Computed values

At the r²SCAN+rVV10 level, a neutral Fe vacancy in Sc2FeAu (space group P4/mmm) (32-atom cell) shows a density of states within about 0.4 eV of the Fermi level of 0.514 states/eV per atom.
According to r2SCAN, TaPtSi (space group P2_1/m, monoclinic) has a density of states within about 0.4 eV of the Fermi level of 0.301 states/eV per atom, a shear modulus (Hill average) of 89.94 GPa, a Young's modulus (Hill average) of 235.8 GPa, a Poisson's ratio (Hill average) of 0.311, a longitudinal speed of sound in a polycrystal of 4.753 km/s and a transverse speed of sound in a polycrystal of 2.490 km/s.
At the BEEF-vdW level, Zr5Pb3S (space group P6_3/mcm, hexagonal) shows a density of states within about 0.4 eV of the Fermi level of 0.565 states/eV per atom.
According to r2SCAN, TaCo6Al5 (space group Cmmm, orthorhombic) has a density of states within about 0.4 eV of the Fermi level of 0.383 states/eV per atom, a spin polarisation near the Fermi level of 47.93 % and a largest spin moment on one atom of 0.617 μB.